DFT results

[r²SCAN] tetragonal magnesium nickel palladium nitride MgNi₂PdN (P4/mmm): mean net atomic charge of Mg from Bader analysis = 1.66 e, mean net atomic charge of Ni from Bader analysis = 0.37 e, mean net atomic charge of Pd from Bader analysis = -0.91 e, mean net atomic charge of N from Bader analysis = -1.48 e
[r2SCAN+rVV10] orthorhombic cesium cerium palladium sulfide Cs₂CePd₃S₆ (Fmmm): mean net atomic charge of Cs from Bader analysis = 0.83 e, mean net atomic charge of Ce from Bader analysis = 1.90 e, mean net atomic charge of Pd from Bader analysis = 0.29 e, mean net atomic charge of S from Bader analysis = -0.74 e
[r2SCAN+rVV10] Rb4Ag3Cl10 (I4/mmm): mean net atomic charge of Rb from Bader analysis = 0.88 e, mean net atomic charge of Ag from Bader analysis = 0.83 e, mean net atomic charge of Cl from Bader analysis = -0.60 e
[r2SCAN+rVV10] triclinic C₁₂H₁₇N₃O₂S (P1̄): mean net atomic charge of C from Bader analysis = 0.42 e, mean net atomic charge of H from Bader analysis = 0.06 e, mean net atomic charge of O from Bader analysis = -1.19 e, mean net atomic charge of N from Bader analysis = -1.31 e, mean net atomic charge of S from Bader analysis = 0.21 e
[r²SCAN] La2GaSn (Amm2): mean net atomic charge of La from Bader analysis = 1.29 e, mean net atomic charge of Ga from Bader analysis = -1.17 e, mean net atomic charge of Sn from Bader analysis = -1.41 e
[r²SCAN] MgIn5S8 (F-43m): mean net atomic charge of Mg from Bader analysis = 1.68 e, mean net atomic charge of In from Bader analysis = 1.38 e, mean net atomic charge of S from Bader analysis = -1.07 e
[r²SCAN] orthorhombic Ti₆Fe₅Zn intermetallic (Immm): mean net atomic charge of Ti from Bader analysis = 1.21 e, mean net atomic charge of Fe from Bader analysis = -1.26 e, mean net atomic charge of Zn from Bader analysis = -0.96 e
[r2SCAN+U] LiV4OF11 (P1): mean net atomic charge of Li from Bader analysis = 0.92 e, mean net atomic charge of V from Bader analysis = 2.11 e, mean net atomic charge of O from Bader analysis = -1.14 e, mean net atomic charge of F from Bader analysis = -0.75 e
[r²SCAN] orthorhombic Ni₂Pd₃Cu₃ intermetallic (Immm): mean net atomic charge of Ni from Bader analysis = 0.16 e, mean net atomic charge of Pd from Bader analysis = -0.30 e, mean net atomic charge of Cu from Bader analysis = 0.19 e
[r2SCAN+rVV10] KLaMgS3 (Pnma): mean net atomic charge of K from Bader analysis = 0.82 e, mean net atomic charge of La from Bader analysis = 1.94 e, mean net atomic charge of Mg from Bader analysis = 1.66 e, mean net atomic charge of S from Bader analysis = -1.47 e
[r²SCAN] monoclinic Tb₂Fe₂Si₂C (C2/m): mean net atomic charge of Tb from Bader analysis = 1.61 e, mean net atomic charge of Fe from Bader analysis = -0.12 e, mean net atomic charge of Si from Bader analysis = -0.75 e, mean net atomic charge of C from Bader analysis = -1.46 e
[r²SCAN] tetragonal AgMnOSe (P4/nmm): mean net atomic charge of Ag from Bader analysis = 0.31 e, mean net atomic charge of Mn from Bader analysis = 1.55 e, mean net atomic charge of O from Bader analysis = -1.28 e, mean net atomic charge of Se from Bader analysis = -0.58 e
[r²SCAN] rhombohedral lithium indium uranium selenide Li₃InU₃Se₈ (R3̄m): mean net atomic charge of Li from Bader analysis = 0.91 e, mean net atomic charge of In from Bader analysis = 1.21 e, mean net atomic charge of U from Bader analysis = 1.89 e, mean net atomic charge of Se from Bader analysis = -1.20 e
[r²SCAN] tetragonal HfFeGa₅ intermetallic (P4/mmm): mean net atomic charge of Hf from Bader analysis = 1.38 e, mean net atomic charge of Fe from Bader analysis = -0.25 e, mean net atomic charge of Ga from Bader analysis = -0.23 e
[r²SCAN] monoclinic KSb₃O₅ (P2₁/c): mean net atomic charge of K from Bader analysis = 0.87 e, mean net atomic charge of Sb from Bader analysis = 1.89 e, mean net atomic charge of O from Bader analysis = -1.31 e
[r²SCAN] orthorhombic Pd₃CuZn₂ intermetallic (Cmmm): mean net atomic charge of Pd from Bader analysis = -0.40 e, mean net atomic charge of Cu from Bader analysis = 0.20 e, mean net atomic charge of Zn from Bader analysis = 0.50 e
[r²SCAN] orthorhombic calcium silver fluoride CaAg₂F₄ (Cmmm): mean net atomic charge of Ag from Bader analysis = 0.76 e, mean net atomic charge of Ca from Bader analysis = 1.66 e, mean net atomic charge of F from Bader analysis = -0.80 e
[r²SCAN] orthorhombic La₂YRh intermetallic (Pnma): mean net atomic charge of La from Bader analysis = 0.64 e, mean net atomic charge of Y from Bader analysis = 0.96 e, mean net atomic charge of Rh from Bader analysis = -2.24 e
[r²SCAN] orthorhombic HfTiRu intermetallic (Amm2): mean net atomic charge of Hf from Bader analysis = 0.88 e, mean net atomic charge of Ti from Bader analysis = 0.96 e, mean net atomic charge of Ru from Bader analysis = -1.85 e
[r²SCAN] monoclinic scandium copper silicide ScCuSi (P2₁/m): mean net atomic charge of Sc from Bader analysis = 1.55 e, mean net atomic charge of Cu from Bader analysis = -0.43 e, mean net atomic charge of Si from Bader analysis = -1.12 e
[r²SCAN] Ti4InC2Sb (P-6m2): mean net atomic charge of Ti from Bader analysis = 1.49 e, mean net atomic charge of In from Bader analysis = -0.83 e, mean net atomic charge of C from Bader analysis = -2.12 e, mean net atomic charge of Sb from Bader analysis = -0.90 e
[r²SCAN] MoPd4 (I4/m): mean net atomic charge of Mo from Bader analysis = 1.07 e, mean net atomic charge of Pd from Bader analysis = -0.27 e
[r2SCAN+rVV10] Pd2PTe2 (P63/mmc): mean net atomic charge of Pd from Bader analysis = -0.07 e, mean net atomic charge of P from Bader analysis = -0.14 e, mean net atomic charge of Te from Bader analysis = 0.14 e
[r2SCAN+rVV10] monoclinic barium lead cadmium bromide BaPb₂CdBr₈ (P2/m): mean net atomic charge of Ba from Bader analysis = 1.58 e, mean net atomic charge of Pb from Bader analysis = 1.23 e, mean net atomic charge of Cd from Bader analysis = 1.11 e, mean net atomic charge of Br from Bader analysis = -0.64 e
[r²SCAN] orthorhombic barium indium germanide Ba₃InGe (Fmmm): mean net atomic charge of Ba from Bader analysis = 1.08 e, mean net atomic charge of In from Bader analysis = -1.43 e, mean net atomic charge of Ge from Bader analysis = -1.81 e
[r²SCAN] hexagonal Ba₃Ca₂(PO₄)₃F (P6₃/m): mean net atomic charge of Ba from Bader analysis = 1.67 e, mean net atomic charge of Ca from Bader analysis = 1.68 e, mean net atomic charge of P from Bader analysis = 3.86 e, mean net atomic charge of O from Bader analysis = -1.59 e, mean net atomic charge of F from Bader analysis = -0.85 e
[r²SCAN] monoclinic Ti₆NiPt₅ intermetallic (C2/m): mean net atomic charge of Ti from Bader analysis = 1.37 e, mean net atomic charge of Ni from Bader analysis = -0.72 e, mean net atomic charge of Pt from Bader analysis = -1.50 e
[r2SCAN+rVV10] triclinic C₁₄H₁₅AlBCl₄NO₂ (P1̄): mean net atomic charge of N from Bader analysis = -1.09 e, mean net atomic charge of H from Bader analysis = 0.11 e, mean net atomic charge of Al from Bader analysis = 2.46 e, mean net atomic charge of B from Bader analysis = 2.26 e, mean net atomic charge of C from Bader analysis = 0.06 e, mean net atomic charge of O from Bader analysis = -1.37 e
[r²SCAN] monoclinic iron rhodium sulfide FeRhS₄ (P2₁/c): mean net atomic charge of Fe from Bader analysis = 0.80 e, mean net atomic charge of Rh from Bader analysis = 0.53 e, mean net atomic charge of S from Bader analysis = -0.33 e
[r²SCAN] orthorhombic calcium copper silicide Ca₂Cu₅Si₃ (Ibam): mean net atomic charge of Ca from Bader analysis = 1.40 e, mean net atomic charge of Cu from Bader analysis = -0.38 e, mean net atomic charge of Si from Bader analysis = -0.29 e
[r2SCAN+rVV10] trigonal yttrium bismuth arsenide Y₃Bi₂As (P3̄m1): mean net atomic charge of Y from Bader analysis = 1.74 e, mean net atomic charge of Bi from Bader analysis = -1.66 e, mean net atomic charge of As from Bader analysis = -1.89 e
[r2SCAN+U+rVV10] triclinic (NH₄)₂Mn(H₂P₂O₇)₂·2H₂O (P1̄): mean net atomic charge of N from Bader analysis = -1.18 e, mean net atomic charge of H from Bader analysis = 0.58 e, mean net atomic charge of Mn from Bader analysis = 1.62 e, mean net atomic charge of P from Bader analysis = 3.87 e, mean net atomic charge of O from Bader analysis = -1.51 e